Task: estimate the r²SCAN+rVV10 result for a surface Ni atom (bonded to 6 Al and 4 Ni, and to Al of the adsorbate; 0.2 Å below the adsorbate-free surface's top heavy atom) beside intact adsorbed AlCl3 on clean NiAl(110) (1.08 nm⁻² coverage).
Answer: smallest bonded Ni–Al distance 2.39 Å, longest Ni–Al bond length 2.51 Å, minimum Ni–Ni bond length 2.75 Å, maximum bond distance r_max(Ni–Ni) 2.90 Å and r(Ni_surf–Al_ads) 2.32 Å